First-principles data

* B1 Sb1, 2D sheet, ε_biax = +3.6% in plane: PET-MAD-S 1.6 (machine-learned potential) energy relative to the unstrained structure 58.88 meV per atom, avg. in-plane σ2D (tension > 0) 3.990 N/m
* orthorhombic Al3 As2 P1 (No. 44), uniaxial ε_[010] = +2%, ε⊥ = 0: PBE0@PBE calculated band gap 2.74 eV